defect chalcopyrite Ga2S4Zn | r2SCAN (remark: signs depend on the cell's orientation) | r41^el: -2.09 pm/V | r63^el: -2.13 pm/V | r51^el: 0.07 pm/V | r13^el: 0.08 pm/V